| Compound | Symmetry | System | Functional | Remark | Result |
|---|---|---|---|---|---|
| MnFe2Ni3 | P4/mmm, tetragonal | - | mTASK | - | electronic DOS in a window of about ±0.4 eV centered on the Fermi energy 0.521 states/eV per atom; spin polarisation of the electronic states near the Fermi level -54.46 %; largest atomic spin magnetic moment 3.776 μB |
| HgAlSCl | P3m1 | (11-20) surface, 9.1 Å film | HISS+SOC | - | calculated bandgap energy 2.6 eV |
| BaCrP2O7 | P-1 | neutral Ba interstitial, 44-atom cell | HSE12s | - | calculated widest band gap in the vicinity of the Fermi level 2.551 eV; calculated E_gap (HOMO-LUMO) 2.551 eV; total spin magnetic moment of the cell 18 μB; largest atomic spin magnetic moment 4.045 μB |
| (010)-oriented RaS2 surface | C2/c, monoclinic | film 4.8 angstroms in thickness | HSE06 | - | calculated bandgap energy 3.0 eV |
| stannite Cu2ZnGeSe4 | I-42m, tetragonal | substitutional Sn impurity at the Se site (SnSe), 1/16 substitution | r²SCAN | - | length of lattice vector a 5.595 Å; lattice parameter c 11.30 Å; average distance from the dopant site to its 4 nearest neighbors 2.609 Å; per-atom volume change ΔV/V0 1.535 % |
| BaPdNiO4 | Imma, orthorhombic | substitutional La impurity at the Ba site (LaBa), 1/4 substitution | r²SCAN | - | average distance from the dopant site to its 4 nearest neighbors 2.319 Å; per-atom volume change ΔV/V0 -3.794 % |
| (010)-oriented LaAu3As2 surface | P-1, triclinic | film 14.1 angstroms in thickness | PET-OMAD-S (machine-learned potential) | doubtful | surface energy σ 0.4 J m-2 |
| NiWP2 | P63/mmc | (10-10) surface, 11.5 Å film | GGA-PBEsol | - | surface energy σ 2.0 J m-2 |
| TaNiAl2 | - | (110) film, about 8 Å thick (on the ordered crystal's own axes) | r²SCAN | - | electronic DOS in a window of about ±0.2 eV centered on the Fermi energy 0.462 states/eV per atom |
| RuCuO4 | Pnc2, orthorhombic | neutral Cu-on-Ru antisite (CuRu), 24-atom supercell | HISS | - | electronic DOS in a window of about ±0.4 eV centered on the Fermi energy 0.282 states/eV per atom |
| rhombohedral KNbO3 | - | substitutional Y impurity at the Nb site (YNb), 1/7 substitution | r2SCAN+D3(BJ)-ATM | - | total spin magnetic moment of the cell 2 μB; largest atomic spin magnetic moment 0.213 μB |
| Pb3CdS2Se2 | R3m, rhombohedral | substitutional As impurity at the S site (AsS) (next to 3 Cd and 3 Pb), 1/8 substitution | mBEEF | doubtful: the moment doesn't fit the electron count, so bands are partly filled on this k-mesh | total spin magnetic moment of the cell 0.855 μB; largest atomic spin magnetic moment 0.165 μB |
| VNi2Te3 | P21/m, monoclinic | 2D sheet, 2 ML | HSE03 | - | electronic DOS in a window of about ±0.2 eV centered on the Fermi energy 0.351 states/eV per atom |
| NbMoSn2S8 | Pmm2, orthorhombic | - | r2SCAN+rVV10 | - | length of lattice vector a 3.427 Å; b-axis lattice constant 12.07 Å; lattice parameter c 6.169 Å |
| Au3In4Sn2 | P3m1 | Mg substituting for Sn (site 1 of 2), 1 in 8 | MACE-MPA-0 (machine-learned potential) | - | substitution energy -0.7 eV |
| Ba6Os2N6O | R-3, rhombohedral | neutral missing Os atom (VOs), 30-atom supercell | vdW-DF | - | electronic DOS in a window of about ±0.4 eV centered on the Fermi energy 0.605 states/eV per atom; spin polarisation of the electronic states near the Fermi level 3.90 %; total spin magnetic moment of the cell 0.551 μB; largest atomic spin magnetic moment 0.199 μB |
| (001)-oriented La3PAs2 surface | Immm, orthorhombic | film 12.9 angstroms in thickness | GGA-PBEsol | - | surface energy σ 1.2 J m-2 |
| Ti6CN | P-31c, trigonal | neutral missing N atom (VN), 48-atom supercell | r2SCAN+rVV10 | - | electronic DOS in a window of about ±0.4 eV centered on the Fermi energy 0.867 states/eV per atom |
| NbRhPtCu | I-4m2, tetragonal | - | GGA-PBEsol | - | electronic DOS in a window of about ±0.2 eV centered on the Fermi energy 0.418 states/eV per atom; mean magnitude of the group velocity on the Fermi surface 5.664 10⁵ m/s; G_Hill 100.2 GPa; VRH-averaged elastic modulus E 265.3 GPa; elastic stiffness constant C11 322.9 GPa; elastic stiffness constant C12 213.8 GPa |
| Sr2TaTiNi2As4 | C222, orthorhombic | - | SCAN+rVV10 | - | electronic DOS in a window of about ±0.4 eV centered on the Fermi energy 0.569 states/eV per atom; enthalpy of mixing ΔH_mix from the I-4m2 end members SrTaNiAs2 and SrTiNiAs2 -4.060 meV/atom |
| Cu2SbTe3 | Cc | (010) surface, 22.0 Å film | r²SCAN | - | mean nearest-neighbour (NN) spacing 2.585 Å; separation of the film's two opposite outermost atomic planes 19.56 Å; minimum nearest-neighbour distance 2.478 Å |
| CsSrF3 | R-3c | - | M05-2X | - | calculated widest band gap in the vicinity of the Fermi level 11.95 eV; calculated E_gap (HOMO-LUMO) 11.95 eV |
| (11-20)-oriented Zr3NbC2N2 surface | P-6m2, hexagonal | film 4.8 angstroms in thickness | PET-OMat-S (machine-learned potential) | - | surface energy σ 2.5 J m-2 |
| (11-20)-oriented La4N2O surface | R-3m, rhombohedral | film 5.4 angstroms in thickness | vdW-DF-cx | - | electron work function 1.2 eV |